## alpha-aluminum(III) oxide [R$\bar{3}$c], $\mathrm{Ga_{Al}}$-$\mathrm{V_{Al}}$ complex, charge 0, spin 3/2, about C1 symmetry
DD-PBE0 on HSE06 geometries results
remark: a state with opposed spins is lower; the ground state is unsure
net spin on all the Al atoms: -0.04 electrons
net spin on all the Ga atoms: -0.01 electrons
net spin on all the O atoms: 3.05 electrons

## amorphous indium gallium zinc oxide with an atomic ratio of In:Ga:Zn = 1:3:2, O atom (neighbours Ga at 1.79 Å (which has 4 O), Ga at 1.86 Å (4 O), Ga at 2.02 Å (5 O)), defect-free, quenched sample 6
r2SCAN ΔSCF results
remark: not checked against measurements; a learned potential made the glass
core-level O 1s binding-energy shift (relative to its element's mean in the defect-free film): 0.34 eV

## reaction of adsorbed Rh(acac) with adsorbed O to give adsorbed Rh(CH$_3$C(O)CHC(CH$_2$)O) and adsorbed OH on Rh(100), acac: acetylacetonate
rev-vdW-DF2 results
remark: this method puts whole depositions too far uphill
reaction energy (each species adsorbed separately): -0.42 eV

## germanium-I, $\mathrm{Bi_{Ge}}$-$\mathrm{N_{Ge}}$ complex, at the measured lattice, charge 0, C3v symmetry
HSE06 hybrid DFT results
mean distance from N to 3 Ge neighbours (for the defect's N, 64-site cell, one k-point): 1.952 Å

## adsorbed Co cluster of 5 atoms on alpha-cristobalite SiO$_2$ (101) having 4.9 Si-H sites per nm²
r2SCAN+rVV10 results
remark: this method missed its lab check; reactions weren't searched for, so a lower one may exist
energy of a form that breaks surface bonds, relative to the lowest intact form: -2.52 eV

## gaseous In(SiMe3)Cl2, name: dichloro(trimethylsilyl)indium
binary-encounter-Bethe (BEB) theory on G0W0 levels//ωB97X-D3(BJ) results
remark: not checked against measurements
electron-impact ionization rate coefficient (Maxwellian electrons, kT = 2 eV): 5.8e-16 m³/s
electron-impact ionization rate coefficient (Maxwellian electrons, kT = 3 eV): 5e-15 m³/s
electron-impact ionization rate coefficient (Maxwellian electrons, kT = 5 eV): 3.3e-14 m³/s
electron-impact ionization rate coefficient (Maxwellian electrons, kT = 10 eV): 1.7e-13 m³/s

## 2H-molybdenum(IV) selenide [P6$_3$/mmc], $\mathrm{Ca_{Mo}}$
HSE06 hybrid DFT results
remark: a charge may not be stable; a further charge may be stable
lowest stable charge: -2 e

## near-interfacial O_i defect in an a-Al$_2$O$_3$/a-InGaZn$_4$O$_7$ stack, 5.7 Å into the amorphous InGaZn4O7 from interface 1, bonded to 1 Ga + 2 Zn at charge +1, bonded to 3 Ga at charge -2, Fermi level at the VBM of amorphous InGaZn4O7, against O2 molecules
HSE06 hybrid DFT results
remark: one site in one model; includes a wider rearrangement of the stack; the defect moves or rebonds away from this site; not converged with the cell's size; its depth differs with its charge; not checked against measurements
formation energy (charge -2): 4.26 eV